{"compound": "gas-phase dissociative ionization e⁻ + Ge(iPr)Cl3 → GeCl3⁺ + iPr + 2 e⁻", "method": "CCSD(T)//ωB97X-D3(BJ)", "remark": "not checked against measurements", "thermodynamic energy threshold E_thr at 0 K [eV]": 11.73}
{"compound": "gas-phase dissociative electron attachment e⁻ + La(OH)(OEt)2 → La(OEt)2⁻ + OH", "method": "ωB97M-V//ωB97X-D3(BJ)", "remark": "not checked against measurements", "thermodynamic energy threshold E_thr at 0 K [eV]": 4.60}
{"compound": "gas-phase ion-pair formation e⁻ + In(NMe2)3 → In(NMe2)2⁻ + NMe2⁺ (rearranged) + e⁻", "method": "r²SCAN-D4//ωB97X-D3(BJ)", "remark": "not checked against measurements", "thermodynamic energy threshold E_thr at 0 K [eV]": 5.99}
{"compound": "gas-phase ion-pair formation e⁻ + Hf(NMe2)3(O2CH) → Hf(NMe2)2(O2CH)⁺ + NMe2⁻ + e⁻", "method": "PBE0-D3(BJ)//ωB97X-D3(BJ)", "remark": "not checked against measurements", "thermodynamic energy threshold E_thr at 0 K [eV]": 8.70}
{"compound": "the gas-phase dissociative ionization e⁻ + SbCl2(NiPr2) → SbCl2⁺ + NiPr2 + 2 e⁻", "method": "B2GP-PLYP-D3(BJ)//ωB97X-D3(BJ)", "remark": "not checked against measurements", "thermodynamic energy threshold E_thr at 0 K [eV]": 10.75}
{"compound": "the gas-phase ion-pair formation e⁻ + GaMe3(py) → GaMe2(py)⁺ + CH3⁻ + e⁻", "system": "py: pyridine", "method": "PBE0-D3(BJ)//ωB97X-D3(BJ)", "remark": "not checked against measurements", "thermodynamic energy threshold E_thr at 0 K [eV]": 7.78}
{"compound": "gas-phase dissociative electron attachment e⁻ + Ge(dmae)2 → Ge(dmae)⁻ (rearranged) + dmae", "system": "dmae: 2-dimethylaminoethoxo", "method": "B2GP-PLYP-D3(BJ)//ωB97X-D3(BJ)", "remark": "not checked against measurements", "thermodynamic energy threshold E_thr at 0 K [eV]": 4.21}
{"compound": "the gas-phase dissociative ionization e⁻ + Me2NNH2 → NMe2⁺ (rearranged) + NH2 + 2 e⁻", "system": "parent molecule: 1,1-dimethylhydrazine", "method": "ωB97M-V//ωB97X-D3(BJ)", "thermodynamic energy threshold E_thr at 0 K [eV]": 8.35}
{"compound": "gas-phase dissociative ionization e⁻ + Se(NHMe)(NEtMe) → Se(NHMe) + NEtMe⁺ (rearranged) + 2 e⁻", "method": "B2GP-PLYP-D3(BJ)//ωB97X-D3(BJ)", "remark": "not checked against measurements", "thermodynamic energy threshold E_thr at 0 K [eV]": 7.00}
{"compound": "gas-phase ion-pair formation e⁻ + SeMe(OtBu) → Se(OtBu)⁻ + CH3⁺ + e⁻", "method": "PBE0-D3(BJ)//ωB97X-D3(BJ)", "remark": "not checked against measurements", "thermodynamic energy threshold E_thr at 0 K [eV]": 10.76}
{"compound": "gas-phase ion-pair formation e⁻ + SeMe(NiPr2) → Se(NiPr2)⁺ + CH3⁻ + e⁻", "method": "CCSD(T)//ωB97X-D3(BJ)", "remark": "not checked against measurements", "thermodynamic energy threshold E_thr at 0 K [eV]": 9.28}
{"compound": "the gas-phase dissociative electron attachment e⁻ + AlMe3(NMe3) → AlMe2(NMe3) + CH3⁻", "method": "CCSD(T)//ωB97X-D3(BJ)", "remark": "not checked against measurements", "thermodynamic energy threshold E_thr at 0 K [eV]": 3.63}
{"compound": "the gas-phase dissociative electron attachment e⁻ + MoOCl(NEtMe) → MoCl(NEtMe)⁻ + O", "method": "CCSD(T)//ωB97X-D3(BJ)", "remark": "not checked against measurements; a large triples correction; a ground state's spin is unsure", "thermodynamic energy threshold E_thr at 0 K [eV]": 5.56}
{"compound": "dissociative electron attachment to gas-phase Co(OAc)3 forming OAc⁻ and Co(OAc)2", "method": "PBE0-D3(BJ)//ωB97X-D3(BJ)", "remark": "not checked against measurements", "thermodynamic energy threshold E_thr at 0 K [eV]": -1.12}
{"compound": "the gas-phase ion-pair formation e⁻ + Bi(NMe2) → Bi⁻ + NMe2⁺ (rearranged) + e⁻", "method": "ωB97M-V//ωB97X-D3(BJ)", "remark": "not checked against measurements; a ground state's spin is unsure", "thermodynamic energy threshold E_thr at 0 K [eV]": 6.17}
{"compound": "the gas-phase dissociative electron attachment e⁻ + Cu(O2CH)2 → Cu(O2CH) + O2CH⁻", "method": "CCSD(T)//ωB97X-D3(BJ)", "remark": "not checked against measurements", "thermodynamic energy threshold E_thr at 0 K [eV]": 0.15}
{"compound": "gas-phase dissociative electron attachment e⁻ + Te(NH2)(OtBu) → Te(OtBu) + NH2⁻", "method": "r²SCAN-D4//ωB97X-D3(BJ)", "remark": "not checked against measurements", "thermodynamic energy threshold E_thr at 0 K [eV]": 1.71}
{"compound": "the gas-phase ion-pair formation e⁻ + NiMe2(tmeda) → NiMe2⁻ + tmeda⁺ + e⁻", "system": "tmeda: tetramethylethylenediamine", "method": "B2GP-PLYP-D3(BJ)//ωB97X-D3(BJ)", "remark": "not checked against measurements; spin-contaminated", "thermodynamic energy threshold E_thr at 0 K [eV]": 7.50}
{"compound": "gas-phase ion-pair formation e⁻ + GeCl3(OEt) → GeCl3⁻ + OEt⁺ (rearranged) + e⁻", "method": "CCSD(T)//ωB97X-D3(BJ)", "remark": "not checked against measurements", "thermodynamic energy threshold E_thr at 0 K [eV]": 6.32}